Simulation summary

At the PBEsol level, CaOsRuO6 (P312) (on the lattice of SrOsRuO6) (remark: doubtful: the cells may be in different spin or electronic states, so their differences needn't come from the stated change; without LO-TO splitting) shows an ω<sub>max</sub>(Γ) of 609 1/cm.